First-principles data

crystal & space group & case & functional & result \\
\hline
CsLiSnBr4Cl2 & C2 & -3% biaxial strain in the (001) plane, other dimensions held & SG4 & E_strained − E_unstrained 6.059 meV/atom; direction-averaged in-plane stress σip (positive for tension) -0.912 GPa \\
K2ZnGeCl6 & R3 & +3% biaxial strain in the (10-10) plane & DFT-PBEsol & E_strained − E_unstrained 1.352 meV/atom; direction-averaged in-plane stress σip (positive for tension) 0.239 GPa \\
ordered Sr0.5Ca0.5ZnCl4 & I-4 & +1.8% shear strain between [001] and [110] & DFT-PBEsol & E_strained − E_unstrained 0.311 meV/atom; stress in shear 0.234 GPa \\
ordered CuIn0.5Al0.5S2 & I-42m & -3% uniaxial strain along [001] & PET-OMAD-S (machine-learned potential) & E_strained − E_unstrained 2.408 meV/atom; σ_uniaxial (tensile > 0) -1.336 GPa \\